DFT results

Ca2Ni4As3P (space group P-4m2) by r²SCAN → unscreened Drude plasma frequency ħω_p 3.89 eV, lowest unscreened intraband plasma energy over electric-field directions 3.11 eV, energy of the lowest-lying plasmon 17.56 eV, plasmonic quality factor −ε1/ε2 at 633 nm 0.54, solar energy absorption of an opaque layer 42 %, visible light transmittance of a 10 nm film 45 %
Ti4Bi2N (space group I4/mmm) by r²SCAN → ρ 8.00 g/cm³
InSnTe3 (space group C2/m) by r2SCAN+rVV10 → ε″ (interband, 0.5 eV) 10, ε″ (interband, 0.75 eV) 16, ε″ (interband, 1 eV) 12, ε″ (interband, 1.25 eV) 9.3, ε″ (interband, 1.5 eV) 12, ε″ (interband, 2 eV) 15
BaCuInF7 (space group C2/c) by r2SCAN shifted to the HSE06 gap → n (λ = 589 nm, E at 51° to c) 1.48, n (E ∥ b, λ = 589 nm) 1.52, refractive index at 589 nm in a direction 14° from the a axis 1.52
Ca2HfRh4As3 (space group P-4m2) by r²SCAN → compression modulus 132 GPa
MgNiZn (space group Imma) by r²SCAN → mean net atomic charge of Mg from Bader analysis 1.56 e, mean net atomic charge of Ni from Bader analysis -1.06 e, mean net atomic charge of Zn from Bader analysis -0.51 e
La4Y3ScTe8 (space group R-3m) by r2SCAN+rVV10 → (ρλ)_max (worst transport axis) 16.2 ×10⁻¹⁶ Ω m²
NH4ScAs2O7 (space group P21/c) by r²SCAN → Sc quadrupolar coupling constant CQ (absolute value) 7.13 MHz, frequency of the uppermost Sc NQR line 1.50 MHz
TbNi2Sb2 (space group P4/nmm) by r²SCAN → formation enthalpy -0.62 eV per atom
Sc3Rh2Al (space group P4/mmm) by r²SCAN → volume 17.5 Å^3/atom
LaPmBr5 (space group P21/m) by r2SCAN+rVV10 → nearest-neighbour bond length d(Pm–Br) 2.95 Å, nearest-neighbour bond length d(La–Br) 3.04 Å
Cu4Ag3Au2 (space group C2/m) by r²SCAN → unscreened Drude plasma frequency ħω_p 7.98 eV, lowest unscreened intraband plasma energy over electric-field directions 7.70 eV, plasmonic quality factor −ε1/ε2 at 633 nm 2.2, solar energy absorption of an opaque layer 18 %, visible light transmittance of a 10 nm film 46 %, energy width ΔE of the hyperbolic window 0.00 eV